Calculated properties

At the r2SCAN+rVV10 level, triclinic Ca₂Bi₂SiO₁₂P₂ (P1, No. 1) shows a K0 of 51 GPa.

At the r2SCAN+U level, cubic cesium lanthanum iron oxide CsLaFe₁₂O₂₀ (F23, No. 196) shows a K0 of 80 GPa.

According to r2SCAN, cubic Y-Ir-In compound YIr₂In (Fm3̄m, No. 225) has a K0 of 166 GPa.

At the r2SCAN level, cubic hafnium manganese nitride HfMn₃N (Pm3̄m, No. 221) shows a K0 of 147 GPa.

At the r2SCAN level, Ta6AuC5 (P63/mmc) shows a K0 of 290 GPa.

According to r2SCAN, BaMn2N2 (Pnma) has a K0 of 92 GPa.

According to r2SCAN+rVV10, monoclinic SbI₂Cl (P2₁, No. 4) has a K0 of 9 GPa.

At the PBEsol level, tetragonal TiFeLaSrBN₃ (P4/nmm, No. 129) shows a K0 of 141 GPa.